Compound & System & Theory & Remark & Result \\
\hline
gaseous HfI(NMe2) & name: (dimethylamido)iodohafnium & ωB97M-V//ωB97X-D3(BJ) & - & contribution of hafnium 6s atomic orbitals to the molecular orbital that loses an electron on vertical ionization 54 %; contribution of hafnium 5d atomic orbitals to the molecular orbital that loses an electron on vertical ionization 37 %; share of the vertical-ionization hole orbital not accounted for by the isolated atoms' occupied shells 5 %; root-mean-square orbital radius r$_{rms}$ of the electron removed by vertical ionization 1.9 angstrom \\
gaseous Hf(EtCp)(NMe2) & name: (dimethylamido)(ethylcyclopentadienyl)hafnium & ωB97M-V//ωB97X-D3(BJ) & spin-contaminated & contribution of hafnium 6s atomic orbitals to the molecular orbital that loses an electron on vertical ionization 49 %; contribution of hafnium 5d atomic orbitals to the molecular orbital that loses an electron on vertical ionization 44 %; root-mean-square orbital radius r$_{rms}$ of the electron removed by vertical ionization 1.9 angstrom \\
gaseous HfBr(NMe2) & name: bromo(dimethylamido)hafnium & ωB97M-V//ωB97X-D3(BJ) & the spin-orbit correction may lower a closed shell slightly too much & contribution of hafnium 6s atomic orbitals to the molecular orbital that loses an electron on vertical ionization 58 %; contribution of hafnium 5d atomic orbitals to the molecular orbital that loses an electron on vertical ionization 34 %; share of the vertical-ionization hole orbital not accounted for by the isolated atoms' occupied shells 5 %; root-mean-square orbital radius r$_{rms}$ of the electron removed by vertical ionization 1.8 angstrom \\
gaseous Hf(OH)2 & name: dihydroxohafnium & ωB97M-V//ωB97X-D3(BJ) & - & contribution of hafnium 6s atomic orbitals to the molecular orbital that loses an electron on vertical ionization 70 %; contribution of hafnium 5d atomic orbitals to the molecular orbital that loses an electron on vertical ionization 25 %; share of the vertical-ionization hole orbital not accounted for by the isolated atoms' occupied shells 4 %; root-mean-square orbital radius r$_{rms}$ of the electron removed by vertical ionization 1.8 angstrom \\
gaseous HfMe(NMe2) & name: (dimethylamido)(methyl)hafnium & ωB97M-V//ωB97X-D3(BJ) & the spin-orbit correction may lower a closed shell slightly too much & contribution of hafnium 6s atomic orbitals to the molecular orbital that loses an electron on vertical ionization 54 %; contribution of hafnium 5d atomic orbitals to the molecular orbital that loses an electron on vertical ionization 37 %; share of the vertical-ionization hole orbital not accounted for by the isolated atoms' occupied shells 5 %; root-mean-square orbital radius r$_{rms}$ of the electron removed by vertical ionization 1.9 angstrom \\
gaseous HfCp(OH) & name: (cyclopentadienyl)(hydroxo)hafnium & ωB97M-V//ωB97X-D3(BJ) & spin-contaminated & contribution of hafnium 6s atomic orbitals to the molecular orbital that loses an electron on vertical ionization 53 %; contribution of hafnium 5d atomic orbitals to the molecular orbital that loses an electron on vertical ionization 42 %; root-mean-square orbital radius r$_{rms}$ of the electron removed by vertical ionization 1.8 angstrom \\
gaseous HfMeCl & name: chloro(methyl)hafnium & ωB97M-V//ωB97X-D3(BJ) & - & contribution of hafnium 6s atomic orbitals to the molecular orbital that loses an electron on vertical ionization 54 %; contribution of hafnium 5d atomic orbitals to the molecular orbital that loses an electron on vertical ionization 37 %; share of the vertical-ionization hole orbital not accounted for by the isolated atoms' occupied shells 6 %; root-mean-square orbital radius r$_{rms}$ of the electron removed by vertical ionization 1.8 angstrom \\